Computed values

According to PBEsol ΔSCF on r2SCAN+rVV10 geometries, a surface Hf atom (bonded to 6 O, and to O of the adsorbate; 3.0 Å below the adsorbate-free surface's top heavy atom) beside intact adsorbed H2O2 on amorphous HfO2 with 6.7 OH per nm² (coverage 0.84 per nm²) (remark: its lab check passed, but had no case like this; one small patch, and a learned potential made the glass; less sure for a transition metal in a compound) has a ΔE$_{B}$(Hf 4f7/2) relative to the substrate line of 0.33 eV.